AuNiPdTi (space group I4̄m2, tetragonal) by optPBE-vdW -> N(E) within ~0.2 eV of EF 0.424 states/eV per atom, mean Fermi speed 4.214 10⁵ m/s, polarization-averaged intraband plasma energy 4.008 eV, bare in-plane plasma frequency ωp,ab 3.909 eV, Drude plasma energy ħω_p along the c axis 4.199 eV, bulk resistivity × MFP, directional mean 14.81 10⁻¹⁶ Ω m²
Cs3RbPd2Te4 (space group C2), at 1 GPa by DFT (PBEsol) -> volume per atom 34.9 Å^3/atom
BBaO₃Rb (space group C2/m, monoclinic) by SevenNet-0 (machine-learned potential) -> E_f -2.45 eV/atom
MgSeTe₃Zn₃ (space group Amm2, orthorhombic) by r2SCAN+rVV10 -> E_f -0.67 eV/atom